DFT results

| Formula | Space group | System | Method | Result |
|---|---|---|---|---|
| Cu4Cd2HfSnS8 | Amm2 | - | MACE-MPA-0 (machine-learned potential) | transverse speed of sound in a polycrystal 2.001 km/s; elastic Debye temperature 240.2 K |
| In4GeS3 | Pmmn | - | PBEsol | density of states within about 0.4 eV of the Fermi level 0.235 states/eV per atom |
| ScMnRh2(110) surface | Fm-3m | 4.4 Å film | PBEsol+DMFT | theoretical band gap 0.00 eV |
| monoclinic AlNbO4 | C2/m | (110) surface, 10.7 Å film | HSE06 | surface energy 0.90 J/m2 |
| HfZr5AlAs2 | Amm2 | - | PBEsol | longitudinal speed of sound in a polycrystal 5.345 km/s; transverse speed of sound in a polycrystal 2.964 km/s; elastic Debye temperature 364.2 K |
| Ti10Ga6N | P-31m | - | PET-OMAD-S (machine-learned potential) | bulk modulus 122 GPa |
| CsTlF2 | C2/m | (010) surface, 8.3 Å film | LDA | electron affinity 1.72 eV |
| delta-Al3Ni2 | P-3m1 | As-on-Ni substitution (As(Ni)), 1 in 18 | HSE06 | substitution energy 2.07 eV |